With WC, we obtain for WMnPb2O6 [Fm-3m] a calculated band gap of 0.00 eV.
Calculations on Tl2Ti6O [Fm-3m] with DFT-PBEsol (remark: without LO-TO splitting) yield a highest zone-center phonon frequency of 424 cm⁻¹.
With DFT-PBEsol, we obtain for Au3Cr [I4/mmm] a bulk modulus of 162 GPa.
Calculations on Zn5CuSiO8 [Immm] with DFT (r2SCAN) yield a volume of 10.1 Å³ per atom.
Calculations on Al2CO [R-3m] with MACE-MPA-0 (machine-learned potential) yield a shear modulus (Hill average) of 82.84 GPa, a Young's modulus (Hill average) of 215.8 GPa, an elastic constant C11 of 309.5 GPa, an elastic constant C12 of 162.0 GPa, an elastic constant C13 of 84.05 GPa and an elastic constant C33 of 363.1 GPa.
Calculations on IrFe2 [C2/m] with v2-sregTM yield a calculated band gap of 0.00 eV.
With BLYP+SOC, we obtain for Ni3PdCo2 [P2/m] a net magnetic moment of 0.92 μB per atom.
With GW (G0W0 from r²SCAN), we obtain for MgZn3Se3Te [Imm2] a calculated band gap of 2.24 eV.
Calculations on LaYAl2 [Fm-3m] with hybrid DFT (HSE06) (remark: doubtful) yield a mean Fermi velocity of 6.729 10⁵ m/s.
Calculations on BeNaKGeBr6 [R3] (lattice fixed to that of KNaBeGeCl6) with DFT (r2SCAN) yield a mean distance to the nearest neighbour of 2.403 Å and a mean distance from the Br site to its first shell of neighbours of 2.273 Å.
With MACE-MPA-0 (machine-learned potential), we obtain for V2LaSi2C [P4/mmm] (remark: without LO-TO splitting) a highest zone-center phonon frequency of 520 cm⁻¹.
With GLLB-SC, we obtain for orthorhombic-II HfO2 (-3% biaxial strain parallel to (001)) a mean electron effective mass of 0.86 electron masses.
Calculations on Ag3CdLaSi2 [Amm2] (lattice fixed to that of LaCuAg3Si2) with N12 (remark: doubtful: the k-mesh, or the interpolation on it, may be too coarse) yield a density of states within about 0.2 eV of the Fermi level of 0.317 states/eV per atom.
With hybrid DFT (HSE06), we obtain for SnIn2Rh2 [P-3m1] a formation energy of -0.60 eV per atom.
Calculations on FeSc2CaO6 [R-3] with DFT (LDA) yield a net magnetic moment of 0.20 μB per atom.
Calculations on VTa4 [I4/m] with v2-sregTM yield a density of states within about 0.2 eV of the Fermi level of 1.449 states/eV per atom.
With DFT (r2SCAN), we obtain for CaCo2Ge2 [I4/mmm] a density of states within about 0.2 eV of the Fermi level of 0.367 states/eV per atom.
Calculations on Al2In2BP5 [Cm] with PET-MAD-S 1.6 (machine-learned potential) (remark: without LO-TO splitting) yield a highest zone-center phonon frequency of 649 cm⁻¹.
With GAM, we obtain for SnHgSr2 [P4/mmm] (P4/mmm configuration, 33% heteroatomic pairs) (remark: doubtful: it includes the strain energy of another functional's geometry) an energy relative to the Fm-3m order of 45.69 meV/atom.
Calculations on SnHf2SSe5 [P3m1] (+2% biaxial strain parallel to (0001)) with r²SCAN0 yield a calculated smallest direct gap of 2.800 eV.
With DFT-PBEsol, we obtain for SrGeS3 [Pm-3m] a formation energy of -0.83 eV per atom.
With DFT-PBEsol, we obtain for TiHfC [R3m] a volume of 14.6 Å³ per atom.
Calculations on GdAuGe [P63/mmc] with PET-OMat-S (machine-learned potential) (remark: without LO-TO splitting) yield a highest zone-center phonon frequency of 204 cm⁻¹.
Calculations on Cu4AuAg [C2/m] with DFT (r2SCAN) yield a volume of 13.5 Å³ per atom.